Calculated properties

When Si5Ge3 (P-43m) is calculated with GFN1-xTB (tight binding), the cell volume per atom is 22.8 A^3/atom.
When monoclinic Sn4Ge3Si5 (No. 8) ((100) biaxial strain, ε = +2%) is calculated with PBEsol, the cell volume per atom is 27.2 A^3/atom.